* Ge6Ir4La(001) in I-42m, film 13.4 angstroms in thickness: optB88-vdW (remark: doubtful: it includes the strain energy of another functional's geometry) specific surface energy 1.11 J/m2
* ZrNb2N in P4/nmm, (100) surface, 8.2 Å film: DFT-PBEsol specific surface energy 2.56 J/m2
* Hf3Zr2C5 in I4/mmm, (110) surface, 9.3 Å film: r²SCAN+SOC (remark: doubtful: it includes the strain energy of another functional's geometry) specific surface energy 1.83 J/m2
* ordered InP0.75As0.25(11-20) in R3m, film 8.4 angstroms in thickness: PBEsol+D3(BJ) (remark: doubtful: it includes the strain energy of another functional's geometry) specific surface energy 0.88 J/m2
* Ga2BN3 in Imm2, (100) surface, 4.4 Å film: r²SCAN+rVV10 (remark: doubtful: it includes the strain energy of another functional's geometry) specific surface energy 2.03 J/m2
* Co2CuSc4(10-11) in R-3m, film 11.2 angstroms in thickness: HISS (remark: doubtful: it includes the strain energy of another functional's geometry) specific surface energy 1.73 J/m2
* RbNiBr3 in P63/mmc, (10-10) surface, 6.3 Å film: optPBE-vdW (remark: not the ground state; doubtful: it includes the strain energy of another functional's geometry) specific surface energy 0.21 J/m2
* Ga3Mg2Pd(10-10) in P63/mmc, film 13.6 angstroms in thickness: DFT-HSE06 (remark: doubtful: it includes the strain energy of another functional's geometry) specific surface energy 0.68 J/m2
* Cs2RuO2Cl4 in I4/mmm, (100) surface, 3.6 Å film: PET-MAD-S 1.6 (machine-learned potential) specific surface energy 0.18 J/m2
* AuSbSr2(110) in Fm-3m, film 13.7 angstroms in thickness: DFT-r2SCAN specific surface energy 0.57 J/m2
* CuMg5(10-10) in P-62m, film 9.2 angstroms in thickness: rVV10 (remark: doubtful: it includes the strain energy of another functional's geometry) specific surface energy 0.86 J/m2
* NbSn in Cmcm, (001) surface, 11.1 Å film: optB88-vdW (remark: doubtful: it includes the strain energy of another functional's geometry) specific surface energy 1.88 J/m2
* Pd7Sc3(100) in C2/m, film 7.0 angstroms in thickness: BEEF-vdW (remark: doubtful: it includes the strain energy of another functional's geometry) specific surface energy 1.41 J/m2
* Mn2FeGa in Fm-3m, (110) surface, 4.1 Å film: DFT-PBEsol specific surface energy 2.26 J/m2
* TiNbSi4 in C2/m, (100) surface, 6.8 Å film: PET-OMAD-S (machine-learned potential) specific surface energy 1.49 J/m2
* NbPt2 in Immm, (110) surface, 4.6 Å film: DFT-r2SCAN specific surface energy 1.86 J/m2
* Mn2AlO6 in P-31m, (10-10) surface, 12.2 Å film: DFT-HSE06 (remark: doubtful: it includes the strain energy of another functional's geometry) specific surface energy 1.70 J/m2
* FePTe in P21/c, (001) surface, 8.2 Å film: DFT (LDA) (remark: doubtful: it includes the strain energy of another functional's geometry) specific surface energy 1.34 J/m2
* AgAlCoTi(110) in P4mm, film 8.0 angstroms in thickness: EAM (force field) specific surface energy 1.29 J/m2
* Cs2F6Ti(110) in Fm-3m, film 6.4 angstroms in thickness: r²SCAN+D3(BJ)-ATM+SOC specific surface energy 0.20 J/m2
* BaAg4Zn4 in I4/m, (001) surface, 9.1 Å film: PET-MAD-S 1.6 (machine-learned potential) specific surface energy 0.83 J/m2
* IrIn3 in Pnma, (100) surface, 11.2 Å film: r²SCAN+D3(BJ)-ATM specific surface energy 1.25 J/m2
* AgAuBiSe3(010) in P21/m, film 8.2 angstroms in thickness: DFT-HSE06 (remark: doubtful: it includes the strain energy of another functional's geometry) specific surface energy -0.02 J/m2
* HfMg3Sc4(110) in P4/mmm, film 11.4 angstroms in thickness: DFT-HSE06 (remark: doubtful: it includes the strain energy of another functional's geometry) specific surface energy 1.23 J/m2
* CaBiS2Br in C2/m, (010) surface, 8.0 Å film: DFT-r2SCAN specific surface energy 0.45 J/m2
* CaH4KRb(100) in I4mm, film 8.8 angstroms in thickness: DFT-r2SCAN specific surface energy 0.30 J/m2
* Rh4Sc5Sn(110) in P4/mmm, film 6.7 angstroms in thickness: DFT-r2SCAN specific surface energy 1.55 J/m2
* Co3Ge2(10-11) in R-3m, film 12.5 angstroms in thickness: DFT-PBEsol specific surface energy 1.79 J/m2
* ordered Mg2.5Zn0.5Ga2(110) in P4/mmm, film 9.3 angstroms in thickness: rMS-RPBEl (remark: doubtful: it includes the strain energy of another functional's geometry) specific surface energy 0.65 J/m2
* InSn(110) in I41/amd, film 8.6 angstroms in thickness: DFT-HSE06 (remark: doubtful: it includes the strain energy of another functional's geometry) specific surface energy 0.42 J/m2
* La2O5Pd2(101) in P42/m, film 8.5 angstroms in thickness: DFT-r2SCAN specific surface energy 1.43 J/m2
* NTiZr(001) in C2/m, film 19.7 angstroms in thickness: DFT-PBEsol specific surface energy 2.08 J/m2